Simulation summary

Q: What does rev-vdW-DF2 give for the dissociation of adsorbed N2H4 into adsorbed NH2NH and H on N(CH3)2-precovered Mo(110) (2.7 N(CH3)2 per nm²) (periodic surface cell of 1.12 square nanometres) (remark: this method missed its lab check on clean surfaces' barriers)?
A: The activation barrier relative to the adsorbed reactant is 0.42 eV, the reverse barrier referenced to the products adsorbed separately is 1.87 eV and the ΔE_a,app (covered − clean), with gas-phase reference states is 0.22 eV.

Q: What does optB88-vdW//rev-vdW-DF2 give for the reaction SiHF3* → SiHF2* + F* on Mo/Si-terminated tetragonal MoSi2(110) (remark: the same calculation in rev-vdW-DF2 missed its lab check; it probably has a faster way to split)?
A: The activation barrier relative to the adsorbed reactant is 1.10 eV and the apparent activation energy relative to the gas-phase reactant is 0.04 eV.

Q: What does optB88-vdW//rev-vdW-DF2 give for the surface reaction SiH₃Cl* → SiH₃* + Cl* over NiSi(111) (Ni/Si termination) at an iPr-dad coverage of 0.6 per nm² (1.54 nm² cell, iPr-dad: 1,4-diisopropyl-1,4-diazabutadiene) (remark: the same calculation in rev-vdW-DF2 missed its lab check on clean surfaces' barriers; an adsorbed state may be short-lived; the saddle is mainly another motion than the bond's breaking; further bonds break past the saddle)?
A: The activation barrier relative to the adsorbed reactant is 0.22 eV.

Q: What does RPBE//rev-vdW-DF2 give for dissociation of adsorbed Al(CH₃)F₂ into Al(CH₃)F* and F* on Al-terminated Ni₂Al₃(101̄1)?
A: The activation barrier relative to the adsorbed reactant is 0.45 eV and the apparent activation energy relative to the gas-phase reactant is -1.31 eV.

Q: What does RPBE//rev-vdW-DF2 give for the CC(O)CHC(CF₂)O* → CC(O)CHC(CF)O* + F* step on the (001) face of Al/Cu-terminated η2-CuAl, indexed with b < c < a (remark: the surface itself rearranges)?
A: The activation barrier relative to the adsorbed reactant is 0.28 eV.

Task: estimate the optB88-vdW//rev-vdW-DF2 result for the dissociation of SiIOCH₃* into SiOCH₃* and I* on the Si-terminated HfSi(210) surface (lattice parameters b < c < a) (remark: the same calculation in rev-vdW-DF2 missed its lab check).
Answer: activation barrier relative to the adsorbed reactant 0.06 eV

Q: What does rev-vdW-DF2 give for hydrogen loss from adsorbed HCOOH (HCOOH* → COOH* + H*) on the Ru(0001) slab carrying 1.9 preadsorbed C5H4Me groups per nm² (in-plane cell area 1.59 nm²) (remark: this method missed its lab check on clean surfaces' barriers)?
A: The activation barrier relative to the adsorbed reactant is 0.22 eV and the reverse barrier referenced to the products adsorbed separately is 1.20 eV.

Task: estimate the rev-vdW-DF2 result for the reaction AlH(CH3)2Cl* → Al(CH3)2Cl* + H* on Al/Ru-terminated RuAl(110) (remark: this method missed its lab check; the saddle is mainly another motion than the bond's breaking; further bonds break past the saddle).
Answer: activation barrier relative to the adsorbed reactant 0.06 eV

Task: estimate the RPBE//rev-vdW-DF2 result for SiH₃Cl* dissociation to SiH₂Cl* + H* on the (111) face of Si-terminated CoSi₂ carrying 0.7 diisopropyl-diazabutadiene per nm² (1.49 nm² cell, iPr-dad: 1,4-diisopropyl-1,4-diazabutadiene) (remark: the saddle is mainly another motion than the bond's breaking; DFT didn't follow the whole path; the reactant is unbound in this method, so this means little).
Answer: activation barrier relative to the adsorbed reactant 0.38 eV

Q: What does RPBE//rev-vdW-DF2 give for the reaction N2H4* → 2 NH2* on Ir(111) precovered with 7.8 F per nm² (1.03 nm² cell)?
A: The activation barrier relative to the adsorbed reactant is 0.76 eV, the reverse barrier referenced to the products adsorbed separately is 0.90 eV and the ΔE_a,app (covered − clean), with gas-phase reference states is -1.36 eV.

Task: estimate the rev-vdW-DF2 result for formation of cyclo[CH₂CHCHCH₂CHCHCHCH]* and H* from cyclo[CH₂CH₂CHCHCH₂CHCHCH]* on the Rh(100) facet (remark: this method missed its lab check).
Answer: activation barrier relative to the adsorbed reactant 0.24 eV

Q: What does r2SCAN+rVV10//rev-vdW-DF2 give for the reaction Ta(Cp)* → Ta* + (Cp)* on Si-terminated TaSi2(10-12) precovered with 15.7 Si per nm² (in-plane cell area 1.53 nm²) (remark: the same calculation in rev-vdW-DF2 missed its lab check on clean surfaces' barriers; the surface itself rearranges; the layer has a lower arrangement that the search missed; the layer is metastable; DFT didn't follow the whole path)?
A: The activation barrier relative to the adsorbed reactant is 3.63 eV.

Q: What does r2SCAN+rVV10//rev-vdW-DF2 give for the reaction Ti(CH3CH(CH3)O)4* → Ti(CH3CH(CH3)O)3(CH3C(CH3)O)* + H* on Si/Ti-terminated C54-TiSi2(131) (axes a < b < c) (remark: the same calculation in rev-vdW-DF2 missed its lab check)?
A: The activation barrier relative to the adsorbed reactant is 1.29 eV and the apparent activation energy relative to the gas-phase reactant is -2.71 eV.

Q: What does RPBE//rev-vdW-DF2 give for the Cl-transfer step from adsorbed Al(CH₃)₃Cl to the W(110) surface, Al(CH₃)₃Cl* → Al(CH₃)₃* + Cl* (remark: a bond is so stretched that an adsorbate may be little more than its pieces; only an estimate, as no saddle converged; further bonds break past the saddle)?
A: The activation barrier relative to the adsorbed reactant is 0.24 eV.

Task: estimate the optB88-vdW//rev-vdW-DF2 result for ZrI* scission (→ Zr* + I*) on ZrSi₂(021), Si-terminated, with lattice parameters c < a < b (remark: the same calculation in rev-vdW-DF2 missed its lab check).
Answer: activation barrier relative to the adsorbed reactant 1.14 eV

Q: What does RPBE//rev-vdW-DF2 give for the reaction Al(CH3)3* → Al(CH3)2* + CH3* on Al-terminated θ-CuAl2(001) precovered with 1.1 iPr-amd per nm² (1.83 nm² cell, iPr-amd: N,N'-diisopropylacetamidinate) (remark: the reactant is unbound in this method, so this means little)?
A: The activation barrier relative to the adsorbed reactant is 0.28 eV.

Task: estimate the r2SCAN+rVV10//rev-vdW-DF2 result for the reaction Si3H8* → SiH3SiH2* + SiH3* on Si-terminated MnP-type RhSi(011) (axes b < a < c) precovered with 10.1 F per nm² (1.58 nm² cell) (remark: the same calculation in rev-vdW-DF2 missed its lab check on clean surfaces' barriers; the surface itself rearranges; the layer rearranges into a lower form than its reference; the layer has a lower arrangement that the search missed; counts from the reactant's rearranged layer; the top may be too high, as its layer is in a higher form than the reactant's; may include a further rebuilding of the surface; only an estimate, as no saddle converged).
Answer: activation barrier relative to the adsorbed reactant 1.51 eV

Q: What does optB88-vdW//rev-vdW-DF2 give for the reaction Ti(N(CH3)2)2Cl2* → Ti(N(CH3)2)Cl2* + N(CH3)2* on Al-terminated γ-TiAl(110) precovered with 6.6 H per nm² (in-plane cell area 1.37 nm²) (remark: the same calculation in rev-vdW-DF2 missed its lab check on clean surfaces' barriers; the layer rearranges into a lower form than its reference; counts from the reactant's rearranged layer)?
A: The activation barrier relative to the adsorbed reactant is 0.82 eV.

Task: estimate the r2SCAN+rVV10//rev-vdW-DF2 result for splitting of Ni(CH₃)Cl* into co-products NiCl* and CH₃* on the (111) face of nickel (remark: the same calculation in rev-vdW-DF2 missed its lab check).
Answer: activation barrier relative to the adsorbed reactant 0.35 eV

Q: What does rev-vdW-DF2 give for the splitting of surface-bound Ni(CH₃N(CH₃)CH₂CHN(CH₃)CH₃)Cl₂ into NiCl₂ and CH₃N(CH₃)CH₂CHN(CH₃)CH₃ adsorbates on the aluminum/nickel-terminated (110) face of NiAl (remark: this method missed its lab check)?
A: The activation barrier relative to the adsorbed reactant is 0.36 eV.

Q: What does optB88-vdW//rev-vdW-DF2 give for the reaction TaCp(NH)(CO)2* → TaCp(CO)2* + NH* on N-terminated ε-TaN(10-11) (remark: the same calculation in rev-vdW-DF2 missed its lab check; the barrier may be far too high, as the path may not begin at the reactant's lowest pose; only an estimate, as no saddle converged)?
A: The activation barrier relative to the adsorbed reactant is 0.72 eV.

Q: What does RPBE//rev-vdW-DF2 give for the reaction CH3CHCH2* → CH2CHCH2* + H* on Si-terminated IrSi(011) (axes b < a < c) precovered with 15.3 Si per nm² (1.57 nm² cell) (remark: the surface itself rearranges; the barrier may be too high, as the path starts above the reactants' lowest state; the layer is metastable)?
A: The activation barrier relative to the adsorbed reactant is 1.50 eV.

Q: What does r2SCAN+rVV10//rev-vdW-DF2 give for the decomposition Si₃H₈* → SiH₃SiH₂* + SiH₃* at 0.6 iPr-dad nm⁻² precoverage on Co/Si-terminated CoSi(100) (1.56 nm² cell, iPr-dad: 1,4-diisopropyl-1,4-diazabutadiene) (remark: the same calculation in rev-vdW-DF2 missed its lab check on clean surfaces' barriers; an adsorbate has partly split; an adsorbed state may be short-lived; it may split as it lands; the slab's lower magnetic state isn't used)?
A: The activation barrier relative to the adsorbed reactant is 0.46 eV.

Q: What does rev-vdW-DF2 give for bond scission in SiCl₂* yielding SiCl* + Cl* on Si-terminated Mo₃Si(110) after adsorption of an additional 14.8 Si atoms nm⁻² (in-plane cell area 1.35 nm²) (remark: this method missed its lab check on clean surfaces' barriers; an adsorbed state may be short-lived; the layer has a lower arrangement that the search missed)?
A: The activation barrier relative to the adsorbed reactant is 0.45 eV.

Q: What does RPBE//rev-vdW-DF2 give for Ni(CH₂CHCH₂)₂* → Ni(CH₂CHCH₂)(CH₂CCH₂)* + H* on NiSi₂(111), Si-terminated, 2.6 N(CH₃)₂ nm⁻² precoverage (in-plane cell area 1.15 nm²) (remark: the barrier may be too low, as DFT didn't follow the whole path; the reactant is unbound in this method, so this means little)?
A: The activation barrier relative to the adsorbed reactant is 1.48 eV.

Q: What does RPBE//rev-vdW-DF2 give for the reaction SiH₂I₂* → SiH₂I* + I* on Ni-terminated δ-Ni₂Si(100) (axes b < a < c) precovered with 5.7 Cl per nm² (in-plane cell area 1.05 nm²) (remark: an adsorbed state may be short-lived; it may split as it lands)?
A: The activation barrier relative to the adsorbed reactant is 0.46 eV.

Task: estimate the r2SCAN+rVV10//rev-vdW-DF2 result for SiH₃SiH₂SiH₂* → SiH₃SiH₂* + SiH₂* on Si/Ti-terminated Ti₅Si₃(0001) (remark: the same calculation in rev-vdW-DF2 missed its lab check; run without spin, with rev-vdW-DF2's change with spin added; the program warned about an electronic state; an adsorbate has partly split; only an estimate, as no saddle converged).
Answer: activation barrier relative to the adsorbed reactant 0.79 eV

Task: estimate the optB88-vdW//rev-vdW-DF2 result for Cl elimination from adsorbed NbCl₅ to adsorbed NbCl₄ on Si-terminated NbSi₂(101̄2) already carrying 7.8 Cl/nm² (in-plane cell area 1.53 nm²) (remark: the same calculation in rev-vdW-DF2 missed its lab check on clean surfaces' barriers; the surface itself rearranges; the layer has a lower arrangement that the search missed; the saddle has no imaginary mode on a rigid slab; the layer rearranges into a higher form than its reference, and a lower one may exist).
Answer: activation barrier relative to the adsorbed reactant 2.60 eV

Q: What does rev-vdW-DF2 give for dissociation of adsorbed Al(CH₃)F₂ into Al(CH₃)F* and F* on Al-terminated ZrAl₃(110) (D0₂₃ structure) (remark: this method missed its lab check)?
A: The activation barrier relative to the adsorbed reactant is 0.45 eV and the apparent activation energy relative to the gas-phase reactant is -1.55 eV.

Task: estimate the optB88-vdW//rev-vdW-DF2 result for Si(CH₃)₂(OC(CH₃)(CHC(CH₃)(O)))* dissociation to CH₃* + Si(CH₃)(OC(CH₃)(CHC(CH₃)(O)))* on the (111) facet of platinum (remark: the same calculation in rev-vdW-DF2 missed its lab check).
Answer: activation barrier relative to the adsorbed reactant 0.56 eV